[HSE06-D3(BJ)//r²SCAN+rVV10 with a CCSD(T) cluster correction] hydroxylated (101) face of α-cristobalite (SiO2) bearing 4.9 Q³ silanols per nm², etch step (*NH)2(*O)SiF + HF(g) + NH3(g) → (*NH)2SiF2 + *OH + NH3(g) (HF breaking the Si-O back bond, with NH3 as the proton's relay; NH in place of two of the site's O neighbours), 1.63 nm² cell (remark: r2SCAN+rVV10 missed its lab check on barriers; a higher saddle may lie on the way; the products lie above the transition state; the saddle covers only a later part of the step): transition-state energy (relative to the separated reactants) = -0.18 eV
[r²SCAN+rVV10] regular Si-O bond in the near-interface region of SiO2 on the polar surfaces of Al0.25Ga0.75N, 1.6 Å into the amorphous SiO2 from interface 1, the metal face, (0001), of Al0.25Ga0.75N against SiO2, total charge 0, reaction: Si-O + H2O → Si-OH + H-O (remark: one path at one site in one model; may include a change elsewhere in the stack; not checked against measurements): energy of the initial state relative to the neutral site alone and H2O in the gas = -1.46 eV, energy of the transition state relative to the neutral site alone and H2O in the gas = 0.35 eV, energy of the final state relative to the neutral site alone and H2O in the gas = -2.68 eV
[RPBE on rescaled r²SCAN geometries] ruthenium (Ru) in P6_3/mmc, no. 194, W_Ru-C_i pair, 96-site supercell, 3.60 Å apart, sharing 2 host neighbours, C beside 6 Ru (remark: not checked against measurements): binding energy (positive if they attract) = 0.036 eV
[RPBE] W in Im-3m, ordered alloy with Ge on 1 of 16 W sites, neutral W15Ge cell of symmetry Pm-3m, in tension along [100], other stresses relaxed: true tensile stress (at 1% tensile strain) = 3.22 GPa, true tensile stress (at 2.5% tensile strain) = 7.65 GPa, true tensile stress (at 5% tensile strain) = 13.7 GPa, true tensile stress (at 7.5% tensile strain) = 18.2 GPa, true tensile stress (at 10% tensile strain) = 20.4 GPa, true tensile stress (at 12.5% tensile strain) = 21.6 GPa
[DFT-PBEsol] clean Ir(111), band of the rock of CH3 bonded to C (the 3rd highest in wavenumber of 3 such; 4 modes per cell) at the reacting site after the step ZnEt2 → ZnEt* + Et*, 1.0 nm² cell (remark: such values missed their lab check in r2SCAN+rVV10; the product may have lower forms): harmonic wavenumber (intensity-weighted mean) = 898 cm-1
[HSE06-D3(BJ)//r²SCAN+rVV10] ScF3(100) at its fivefold site, reaction Sc* + 3 F* + CH3SH(g) → Sc vacancy + ScF2(SCH3)(g) + HF(g) at a top Sc atom (originally bonded to 5 F), 1.62 nm² cell (remark: r2SCAN+rVV10 missed its lab check on which materials etch; includes a rearrangement of the surface; the vacancy's form may be peculiar to r2SCAN+rVV10): overall reaction energy per atom removed = 6.68 eV
[r²SCAN+rVV10//rev-vdW-DF2] OH(a) → H(a) + O(a) dissociation step on the Rh(100) facet (remark: the same calculation in rev-vdW-DF2 missed its lab check): activation barrier from the adsorbed reactant = 0.95 eV
[r²SCAN+rVV10] hydroxylated (001) surface of anatase TiO2 with 4.7 terminal OH groups per nm², surface Ti atom (bonded to 5 O, and to O of the adsorbate; 1.5 Å below the adsorbate-free surface's top heavy atom) beside the adsorbed product of the step O-H* + Ti(OMe)4 → O-Ti(OMe)3* + MeOH, coverage 0.78 per nm² (remark: the real surface's full reconstruction is left out; the product may have lower forms): shortest bond length Ti-O = 1.91 Å, longest bond length Ti-O = 2.01 Å, bond length Ti-O (to the adsorbate) = 2.01 Å
[B3LYP-D4/C-PCM] the third transition state in the aqueous cleavage of the Si-Ge bond of SiH2(OH)-GeH3 (a cluster model of SiGe) by water (helped by NH3), 3 further explicit waters, etchant at 1 mol/L, associative path; at this point: H transfer: Si-Ge distance (bond to the leaving group) = 4.089 Å, magnitude of the imaginary frequency = 1387 cm-1
[DFT (r2SCAN)] Al on Hf's site near the interface of amorphous HfO2 on amorphous Al2O3, 1.1 Å into the amorphous HfO2 from interface 2, at a site bonded to 6 O, Fermi level at the VBM of amorphous HfO2, against fcc Al and hcp Hf (remark: one site in one model; includes a wider rearrangement of the stack; not converged with the cell's size; not checked against measurements): formation energy (charge +1) = 3.62 eV
[DFT (r2SCAN)] amorphous ternary oxide containing indium and zinc in a mole ratio of 1 to 3, Zn atom (bonded to 4 O; 2.67 Å from the defect) at an O vacancy (charge +2; the missing O was bonded to 1 In and 3 Zn; nearest metals Zn at 2.4 Å, In at 2.4 Å, Zn at 2.5 Å, Zn at 2.7 Å and Zn at 2.9 Å) (remark: not checked against measurements; a learned potential made the glass; without the cell's charged background, about 0.2 eV higher per unit of positive charge; with the core hole its sign may differ): initial-state Zn 1s binding-energy shift (relative to its element's mean in the defect-free film) = 0.53 eV, initial-state Zn 1s binding-energy shift (relative to the same atom without the defect) = 0.56 eV
[HSE06 on r²SCAN geometries] amorphous 3:2:1 indium-gallium-zinc oxide, Ga atom (neighbours O at 1.87, 1.89, 1.95 and 2.20 Å; H at 1.62 Å; nearest metal Zn at 3.03 Å; 1.62 Å from the defect) at an O vacancy holding one H (charge -1; as H on metal; the missing O was bonded to 1 In, 1 Ga and 2 Zn; nearest metals Ga at 1.8 Å, Zn at 1.8 Å, In at 2.4 Å, Zn at 2.4 Å and Ga at 2.6 Å) (remark: such values missed their lab check; a learned potential made the glass; it may ionize in a larger cell; metals trap two of the electrons, and in HSE06 such forms are almost never as stable as charge +1): quadrupole coupling C_Q of ⁷¹Ga = 10.6 MHz, field-gradient asymmetry η = 0.65
[PBEsol ΔSCF on r²SCAN geometries] cubic yttrium oxide, vacancy–vacancy defect pair (V_O–V_O), charge 0, atom: Y with 4 O at 2.26 to 2.29 Å, 2.3 Å from the defect (remark: such values missed their lab check, which had only other elements): core-level Y 3d binding-energy shift (relative to the same site in the perfect crystal) = -0.66 eV, core-level Y 3d binding-energy shift (relative to the mean over Y's sites in the perfect crystal) = -0.68 eV
[rev-vdW-DF2] the reaction W(CH3)6* → W(CH3)5* + CH3* on Si-terminated tetragonal WSi2(112) precovered with 14.5 Si per nm², 1.24 nm² cell (remark: this method missed its lab check on clean surfaces' barriers; the search may have missed a lower arrangement of the layer): energy of the transition state relative to the gas-phase reactant = 0.01 eV
[DD-PBE0 on HSE06 geometries] cubic diamond (carbon), beryllium–germanium defect pair (Be_C–Ge_C), charge -1, spin 1/2, about C3v symmetry, nucleus: Ge with 3 C at 1.80 Å and 1 Be at 1.88 Å, part of the defect and with the most spin: quadrupole coupling eQVzz/h of ⁷³Ge = 8.18 MHz, net spin on the atom (in its Voronoi cell) = 0.267 electrons
[RPBE + defect scattering theory] Cu3Al in Pmmn, interstitial O next to a vacancy of Cu, vacancy on the 2b Cu site, with the a axis shorter than b (remark: not checked against measurements): residual resistivity in the dilute limit (averaged over directions) = 11.9 μΩ cm per at.%
[r²SCAN ΔSCF] amorphous 1:3:6 indium-gallium-zinc oxide, Ga atom (neighbours O at 1.80, 1.86 and 1.92 Å; H at 1.62 Å; nearest metal Zn at 2.89 Å; 1.6 Å from the defect) at an O vacancy holding two H (charge +2; as one H on metal and a hydroxyl; the missing O was bonded to 1 Ga and 3 Zn; nearest metals Ga at 1.6 Å, Zn at 2.1 Å, Zn at 2.1 Å, Zn at 2.6 Å and In at 3.4 Å) (remark: not checked against measurements; a learned potential made the glass; without the cell's charged background, about 0.2 eV higher per unit of positive charge): core-level Ga 2p binding-energy shift (relative to its element's mean in the defect-free film) = 0.60 eV
[LAK on r²SCAN geometries] amorphous 5:1:3 indium-gallium-zinc oxide, O atom (bonded to 3 In and 2 Zn; to 2 In and 2 Zn without the defect; 2.80 Å from the defect) at an O vacancy with one H 3.7 Å away (charge +1; as H on metal; the missing O was bonded to 3 In and 1 Zn; the metals nearest to the vacant site are Zn at 1.6 Å, In at 2.1 Å, In at 2.6 Å, Zn at 3.0 Å and In at 3.0 Å) (remark: such values missed their lab check; a learned potential made the glass): quadrupole coupling C_Q of ¹⁷O = -1.57 MHz
[DFT (r2SCAN)] Ga2O3 in C2/m, cleavage through a sheet of interstitial H in the (100) plane, β-gallia-type structure, axes b < c < a, β = 104°, 11.29 H per nm² or 2 per primitive cell of the plane, neutral cell, cut between atomic planes 1.83 Å apart, with O outermost on both sides (remark: the guests' form in the crystal is probably only metastable; on a k-mesh that may miss the band edges): computed band gap (at a rigid opening of 0.25 Å) = 2.90 eV, computed band gap (at a rigid opening of 0.4 Å) = 2.89 eV, computed band gap (at a rigid opening of 0.45 Å) = 2.88 eV, computed band gap (at a rigid opening of 0.65 Å) = 2.82 eV, computed band gap (at a rigid opening of 0.9 Å) = 2.75 eV, computed band gap (at a rigid opening of 1.4 Å) = 2.66 eV
[DD-PBE0 on HSE06 geometries] hafnium oxide (HfO2) in Pca2_1, no. 29, zirconium–vacancy defect pair (Zr_Hf–V_O), charge -1, spin 1/2, on the O site with 4 Hf at a mean 2.18 Å, about C1 symmetry, nucleus: Hf with 6 O at 2.08 to 2.20 Å, 3.33 Å from the atom with the most spin (remark: hardly checked against measurements for such a metal; the electron may be partly the host's own; the orbital term is left out, and may be large; the isotropic part lacks core polarization): isotropic ¹⁷⁷Hf hyperfine coupling a = -21.1 MHz, axial ¹⁷⁷Hf hyperfine coupling b (A∥ = a + 2b) = 3.60 MHz
[RPBE//r²SCAN+rVV10] GaF3(01-12) at its sixfold site, reaction Ga* + 3 F* + 2 Sn(acac)2(g) → Ga vacancy + GaF(acac)2(g) + 2 SnF(acac)(g) at a top Ga atom (originally bonded to 6 F), 2.01 nm² cell (remark: r2SCAN+rVV10 missed its lab check on which materials etch): overall reaction energy per atom removed = 0.48 eV
[hybrid DFT (HSE06)] YAl3N4 in Cm, no. 8, substitutional gold impurity at the aluminum site, an ordered alloy, on the 2a site with 4 N neighbours at a mean 1.96 Å (remark: spin-orbit coupling matters here, and is left out; less sure for a partly filled d or f shell; the host's gap may be too narrow): transition level above valence band (+3/-1) = 0.80 eV, transition level below conduction band (+3/-1) = 2.93 eV, transition level above valence band (-1/-2) = 1.58 eV, transition level below conduction band (-1/-2) = 2.15 eV
[r²SCAN+rVV10] H/Si(001)-(2×1) surface subjected to −3.0% in-plane biaxial strain, neutral S atom on Si's site, 2.22 nm² cell (remark: this method missed its lab check; a carrier lies partly on the slab's underside; includes a rearrangement of the surface): segregation energy from the ninth atomic layer to the top atomic layer (negative if favourable) = -0.57 eV, segregation energy from the ninth atomic layer to the second atomic layer (negative if favourable) = -0.38 eV, segregation energy from the ninth atomic layer to the third atomic layer (under a dimer row) (negative if favourable) = -0.52 eV
[DFT (LDA)] tetragonal (P42/nmc) HfO2 with Mg on 3.12% of the cation sites and Nb on 6.25% of the cation sites, stress-free, one quasi-random Hf29Nb2MgO64 cell (remark: not checked against measurements): shortest edge of the pseudocubic cell = 4.997 Å, middle edge of the pseudocubic cell = 4.998 Å, longest edge of the pseudocubic cell = 5.100 Å
[RPBE//r²SCAN+rVV10] bare MgO(100), reaction Mg* + 2 HCl(g) + N2H4(g) → Mg vacancy holding 2 H + MgCl2(N2H4)(g) at a top Mg atom (originally bonded to 5 O), 1.41 nm² cell (remark: not checked against measurements): overall reaction energy per atom removed = -0.26 eV
[scalar-relativistic ωB97M-V] an isolated pair of neutral Lu and Re atoms, lowest electronic state found, relative to the separate atoms (remark: not checked against measurements): interaction energy (0.9 Å apart) = 437.3 eV, interaction energy (1 Å apart) = 257.5 eV
[DD-RSH-CAM] ordered Mg0.75Cd0.25Te in P-43m, no. 215, substitutional gallium impurity at the cadmium site, an ordered alloy (remark: spin-orbit coupling matters here, and is left out; a charge may not be stable; this method missed its lab check): transition level above valence band (+1/0) = 2.50 eV, transition level below conduction band (+1/0) = 0.86 eV, transition level above valence band (0/-1) = 2.52 eV, transition level below conduction band (0/-1) = 0.84 eV
[CCSD(T)//ωB97X-D3(BJ)] reaction of Si(CH3)4 with CH3SH to form Si(CH3)3(SCH3) and CH4 in the gas phase: reaction enthalpy at 298 K = -65.1 kJ/mol
[r²SCAN ΔSCF on r²SCAN+rVV10 geometries] bare Ta(110), F atom (in C4F2; bonded to C; F-C 1.38 Å) of reacted hexafluorobutadiene (split into 4 × F (on Ta) and C4F2 (on Ta)), coverage 0.81 per nm² (remark: its lab check passed, but had no case like this; other products may be lower): core-level F 1s binding energy (from the Fermi level, calibrated to one measured line) = 685.22 eV
[optB88-vdW//rev-vdW-DF2] Al(N(CH3)2)Cp adsorbed on Al/Cu-terminated η2-CuAl(001) (axes b < c < a) (remark: the same calculation in rev-vdW-DF2 missed its lab check): formation energy (against Al(s), CH4(g), NH3(g) and H2(g)) = 5.23 eV
[r²SCAN+rVV10] amorphous Hf2Si2O5N2 network, reaction Si-O + NH3 → Si-NH2 + H-O of one molecule with one Si-O bond, at one 1.6 Å bond picked as typical, with the attacked Si bonded to 2 O and 2 N, and the leaving O to 1 Si and 2 Hf at angles of 94° and 154° to the bond, with the molecule beside it, before it reacts (remark: a learned potential made the glass; other bonds change too): distance from the attacked Si to the leaving O = 1.60 Å, distance from the attacked Si to the molecule's N = 5.59 Å, distance from the molecule's N to the transferred H = 1.02 Å, distance from the leaving O to the transferred H = 5.98 Å
[harmonic transition-state theory on RPBE//rev-vdW-DF2] Si(CH3)3(OC(CH3)(CHC(CH3)(O)))* → Si(CH3)2(OC(CH3)(CHC(CH3)(O)))* + CH3* on the Pt(111) surface: log10 of the backward rate constant in s⁻¹ (300 °C, per site at unit coverages) = -7.7, log10 of the reaction probability per collision from the gas (300 °C) = -26.2